First-principles data

## Ca2ScAgTe4 (space group P2/m)
r²SCAN results
remark: doubtful
electron band mass: 0.48 m₀

## BiAs3S6 (space group P2_1/m, No. 11)
rVV10 results
electron band mass: 0.26 m₀

## BiSr3Ba3Sb2Cl3 (space group Cm, No. 8)
HSE results
remark: doubtful
electron band mass: 0.45 m₀

## Ag2SiS3 (space group Cmc21)
r²SCAN results
electron band mass: 0.24 m₀

## La4Ba3O9 (space group R3, No. 146)
r²SCAN results
electron band mass: 0.65 m₀

## MgHg2ZnSe4 (space group I-42m)
AM05 results
electron band mass: 0.05 m₀

## AgInSeSO8 (space group Cm)
GGA-PBEsol results
electron band mass: 0.46 m₀

## SbSe2 (space group C2/m, No. 12)
r2SCAN+D3(BJ) results
electron band mass: 0.30 m₀

## ordered Mg0.25Cd0.25Zn0.5Te0.625Se0.375 (space group Pm, No. 6)
GGA-PBEsol results
electron band mass: 0.10 m₀

## ordered In0.5Ga0.5S (space group C2/m, No. 12)
DFT-LDA results
electron band mass: 0.16 m₀

## Sn4CaO9 (space group C2, No. 5)
GGA-PBEsol results
electron band mass: 0.30 m₀

## CdPb3SSe3 (space group Cm, No. 8)
r2SCAN+rVV10 results
remark: doubtful
electron band mass: 0.23 m₀

## ordered In0.2Ga0.6Al0.2P0.6As0.4 (space group C222, No. 21)
GGA-PBEsol results
remark: doubtful: it relaxed to a cell whose proportions differ from the given one's by over 8%
electron band mass: 0.08 m₀

## Tl2RbF7 (space group Cmmm, No. 65)
N12 results
electron band mass: 0.44 m₀

## VHgO3 (space group P-1, No. 2)
r2SCAN+D3(BJ) results
electron band mass: 1.60 m₀

## Ca2HgBr6 (space group C2/m), sheet, 2 layers
DFT-LDA results
electron band mass: 0.48 m₀

## SnGe2Te3 (space group P3m1)
rVV10 results
electron band mass: 0.25 m₀

## ordered GaTe0.5Se0.5 (space group Pnma, No. 62)
LDA (VWN) results
electron band mass: 0.13 m₀

## ordered Ba0.5Sr0.25Ca0.25Se (space group P2/m, No. 10)
HSE results
remark: doubtful
electron band mass: 0.41 m₀

## AuBa2O2Br (space group R-3m, No. 166)
r2SCAN+D4 results
electron band mass: 0.64 m₀

## ordered CsMgZn3As1.5P1.5 (space group C2, No. 5)
DFT-LDA results
electron band mass: 0.21 m₀

## Al3As2Sb (space group Pmn21)
rVV10 results
electron band mass: 0.34 m₀

## ordered Cd0.2Zn0.8Se0.8Te0.2 (space group I-4m2, No. 119)
r²SCAN results
electron band mass: 0.11 m₀

## SnHf2SSe5 (space group Cm, No. 8)
HISS results
electron band mass: 0.43 m₀